Calculated properties

compound & theory & interfacial distance [Å] \\
\hline
Pd(111)/rhombohedral oxyfluoride-type YOF(0001) & r²SCAN+rVV10 & 2.43 \\